DFT results

formula & symmetry & theory & Cl EFG Vzz [10²¹ V/m²] & field-gradient asymmetry (Vxx − Vyy)/Vzz at the Cl nucleus & ³⁵Cl nuclear quadrupole resonance frequency [MHz] & magnitude of the quadrupole coupling constant (QCC) of ³⁵Cl [MHz] \\
\hline
GaBr3Cl6 & R-3 & r2SCAN meta-GGA & -21.16 & 0.95 & 23.82 & 41.79 \\